compound & case & theory & remark & N$_s$↑ − N$_s$↓ in the atom's PAW sphere [electrons] & p-electron spin moment of the atom within its PAW sphere [electrons] \\
\hline
low-density amorphous InGaZnO$_4$ (5.53 g/cm³) & O atom (neighbours Ga at 1.87 Å (which has 3 O), Ga at 1.89 Å (4 O), In at 2.06 Å (6 O); 2.97 Å from the defect) at an O vacancy (charge +1; the missing O was bonded to 3 In and 1 Ga; nearest metals Ga at 1.8 Å, In at 2.3 Å, In at 2.5 Å, In at 2.7 Å and Ga at 3.3 Å) & LAK on r²SCAN geometries & a learned potential made the glass; this form is never the stable one in HSE06 & 0.004 & 0.053 \\